Computed values

trigonal Nb2 O9 Sc1 Sr3 (P-3m1, #164) was studied in r2SCAN meta-GGA, where its net spin moment equals 0.0 Bohr magnetons per atom.